Calculated properties

Au_Pt in Cu₃PtLa₂ [Fmmm] (sublattice concentration 1/6) was studied in SevenNet-0 (machine-learned potential), where its ΔE_sub equals 0.61 eV.

Within DFT-HSE06, O_N (site 3 of 3) in ordered In₀.₆Ga₀.₄N [Imm2] (sublattice concentration 1/15) (remark: doubtful: it includes the strain energy of another functional's geometry) is found to have a ΔE_sub of -1.89 eV.